B3LYP-D4/C-PCM with 12 explicit outer waters run on [Zn(S2O3)(H2O)5](aq), octahedral, singlet, ligand bound by 1 S; ligand, in any protonation state: thiosulfate finished: mean Zn–S_ligand bond distance = 2.455 Å, Zn–water bond distance (avg.) = 2.176 Å, number of H-bonds donated to outer-shell waters = 8, number of HOH···solute hydrogen bonds from the outer waters = 6